Calculated properties

Compound & System & Theory & Remark & Interlayer separation Δz between cation planes 1 and 2 (plane 1 at the positive polar surface) [angstrom] & Interlayer separation Δz between cation planes 2 and 3 (plane 1 at the positive polar surface) [angstrom] & Interlayer separation Δz between cation planes 3 and 4 (plane 1 at the positive polar surface) [angstrom] & Interlayer separation Δz between cation planes 4 and 5 (plane 1 at the positive polar surface) [angstrom] & Interlayer separation Δz between cation planes 5 and 6 (plane 1 at the positive polar surface) [angstrom] \\
\hline
free-standing (001) slab of polar orthorhombic (Pca21) HfO$_{2}$ with 6 cation layers & bulk polarization along c, both surfaces with 2 H$_{2}$O adsorbed apiece per 26 Å² cell, surface polarity assigned as cleaved & r2SCAN+rVV10 & not checked against measurements; the film left that phase as it relaxed, and what it became depends on the search & 2.313 & 2.820 & 2.298 & 2.820 & 2.314 \\